Q: What does WC give for orthorhombic CsRb<sub>3</sub>H<sub>4</sub>Po<sub>4</sub> [Imm2]?
A: The density of states within about 0.4 eV of the Fermi level is 0.460 states/eV per atom.

Task: estimate the PBEsol result for TaW5Ti2 [I4/mmm].
Answer: phonon-limited resistivity at 300 K 11.0 μΩ cm